First-principles data

Compound & Theory & Remark & Barrier height from the separately adsorbed reactants [eV] \\
\hline
Al(CH$_{3}$)$_{3}$F_ads + RuOF$_{3}$_ads → Al(CH$_{3}$)$_{2}$F_ads + RuO(CH$_{3}$)F$_{3}$_ads over Ru(0001) & RPBE//rev-vdW-DF2 & a bond is so stretched that an adsorbate may be little more than its pieces; a pose with a barely broken bond is lower; the barrier may be far too high, as the path may not begin at the reactant's lowest pose; the path may not begin at the reactant's pose; only an estimate, as no saddle converged; a reactant or product has no intact minimum & 2.03 \\
the reaction CH3CH* + O* → CH2CH* + OH* on Mo(111) & r2SCAN+rVV10//rev-vdW-DF2 & the same calculation in rev-vdW-DF2 missed its lab check & 0.95 \\
Langmuir–Hinshelwood step SiN(CH$_{3}$)$_{2}$(a) + H(a) → HN(CH$_{3}$)$_{2}$(a) + Si(a) on the Ni-terminated (100) face of delta-phase Ni$_{2}$Si (cell edges ordered b < a < c) & optB88-vdW//rev-vdW-DF2 & the same calculation in rev-vdW-DF2 missed its lab check & 1.62 \\
Al(N(CH₃)₂)3* + RhCl(PF₃)₂* → Al(N(CH₃)₂)3Cl* + Rh(PF₃)₂* on the Al/Rh-terminated RhAl(110) surface & RPBE//rev-vdW-DF2 & the saddle is only one stage's, and another may be higher; a much lower path may exist; DFT didn't follow the whole path & 2.74 \\